First-principles data

## tetragonal HfTiGe(001) surface (No. 139), 14.7 Å slab
r2SCAN+SOC results
E_vac − EF: 3.31 eV

## Ca2TaIr4Ga3 (C222), Hg substituting for Ga (4-fold site), 1 in 9
vdW-DF2 results
substitution energy E_sub: 2.14 eV

## Ruddlesden-Popper K3Ni2F7, K-site Ba (9-fold site), 1 out of 6
PBEsol results
remark: not the ground state
net μ_spin per cell: 7 Bohr magnetons
largest local spin magnetic moment μ_spin: 1.561 Bohr magnetons

## rhombohedral Sb10Se3 (No. 166), neutral vacancy on the Se sublattice (3-fold site), 52-atom supercell
rVV10 results
density of states N(E) averaged over approximately EF ± 0.4 eV: 0.251 states/eV per atom

## cubic Co11Si5 (No. 221)
r²SCAN results
density of states N(E) averaged over approximately EF ± 0.4 eV: 0.538 states/eV per atom
DOS spin polarization near EF: -34.34 %
largest local spin magnetic moment μ_spin: 1.766 Bohr magnetons

## BaAsP2 (P-1)
PET-OMat-S (machine-learned potential) results
atomic volume: 26.5 Å³ per atom

## orthorhombic Zr7NbNi (No. 42)
PET-OMat-S (machine-learned potential) results
remark: doubtful: it relaxed to a cell whose proportions differ from the given one's by over 8%
frequency of the highest optical mode at Γ in the computed cell: 189.4 cm-1
mixing energy relative to Zr8Ni and Nb8Ni in the I4/mmm structure: 38.78 meV atom⁻¹

## Mg2TeS (Cm)
PBEsol results
bulk modulus B: 42 GPa

## SrCaNI (R3m)
r2SCAN+D3(BJ) results
calculated largest energy gap near the Fermi level: 2.485 eV
calculated energy gap between occupied and unoccupied states: 2.485 eV

## SrThBr6 (Pmma)
HSE06+D3(BJ) results
effective mass of electrons: 1.75 m0

## triclinic MgAuInTe3 (No. 1)
HSE06 results
a: 4.585 Å
b lattice parameter: 6.424 Å
lattice constant c: 7.870 Å
crystal density: 5.948 g/cm^3
average nearest-neighbor distance: 2.761 Å
average distance d_avg from Au to the 4 nearest atoms: 2.755 Å

## RhSn4 (I41/acd)
PBEsol results
calculated Eg: 0.00 eV